When a complex of sulfur on the carbon site and a vacant carbon site in 4H-SiC (4H polytype, charge +1, spin 1/2, on the hexagonal site of C and the quasi-cubic site of C, about Cs symmetry, nucleus: Si with 4 C at 1.88 to 1.91 Å, 3.1 Å from the atom with the most spin, mean of 2 alike) is calculated with DD-PBE0 on HSE06 geometries, the net spin on the atom (in its Voronoi cell) is 0.006 electrons.

We ran DD-PBE0 on HSE06 geometries on cobalt on the hafnium site in ordered Hf0.5Zr0.5O2 (Pc, #7) (polar orthorhombic phase, Hf and Zr in alternate (001) planes, charge -2, spin 3/2, about C1 symmetry, nucleus: Zr with 7 O at 1.98 to 2.29 Å, 3.6 Å from the atom with the most spin) and found that its net spin on the atom (in its Voronoi cell) is 0.004 electrons.

We ran r²SCAN on HSE06 geometries on Hf on Ga's site in zinc-blende GaP (F-43m) (charge 0, spin 1/2, about D2 symmetry, nucleus: Ga with 4 P at 2.35 to 2.36 Å, 3.9 Å from the atom with the most spin, mean of 4 alike, the higher in isotropic coupling's size of 2 such) and found that its net spin on the atom (in its Voronoi cell) is 0.008 electrons.

When a complex of aluminum on the hafnium site and a vacant oxygen site in HfO2 (Pca21, #29) (charge 0, spin 1/2, on the O site with 4 Hf at a mean 2.18 Å, about C1 symmetry, nucleus: Hf with 6 O at 2.03 to 2.21 Å, with the most spin) is calculated with r²SCAN on HSE06 geometries (remark: the electron may be partly the host's own), the net spin on the atom (in its Voronoi cell) is 0.285 electrons.

We ran DD-PBE0 on HSE06 geometries on a complex of beryllium on the gallium site and indium on the gallium site in monoclinic Ga2O3 (charge +1, spin 1, on the Ga site with 4 O at a mean 1.84 Å and the Ga site with 6 O at a mean 2.00 Å, about C1 symmetry, nucleus: Ga with 6 O at 1.91 to 2.11 Å, 4.19 Å from the atom with the most spin) and found that its net spin on the atom (in its Voronoi cell) is -0.005 electrons.

We ran DD-PBE0 on HSE06 geometries on Ca on Y's site next to Hf on Y's site in cubic Y2O3 (Ia-3) (charge -1, spin 1/2, on the Y site with 6 O at a mean 2.28 Å and the Y site with 6 O at a mean 2.28 Å, about C1 symmetry, nucleus: Y with 6 O at 2.24 to 2.38 Å, 3.8 Å from the atom with the most spin) and found that its net spin on the atom (in its Voronoi cell) is 0.147 electrons.

When the cobalt interstitial in zinc-blende Si0.5Ge0.5 (F-43m, #216) (an ordered alloy, charge +1, spin 1, about Td symmetry, nucleus: Si with 4 Ge at 2.40 to 2.44 Å and 1 Co at 2.45 Å, 2.45 Å from the atom with the most spin, mean of 4 alike) is calculated with r²SCAN on HSE06 geometries, the net spin on the atom (in its Voronoi cell) is 0.034 electrons.

We ran HSE06 hybrid DFT on a complex of boron on the silicon site and an oxygen-on-nitrogen antisite defect in sinoite (Si2N2O) (charge -1, spin 1/2, about C1 symmetry, nucleus: Si with 1 O at 1.64 Å, 3 N at 1.71 to 1.78 Å and 1 B at 2.27 Å, 2.27 Å from the atom with the most spin) (remark: this charge is never the stable one) and found that its net spin on the atom (in its Voronoi cell) is 0.113 electrons, its net s spin on the atom (in its PAW sphere) is 0.001 electrons, its net p spin on the atom (in its PAW sphere) is 0.027 electrons and its net d spin on the atom (in its PAW sphere) is 0.027 electrons.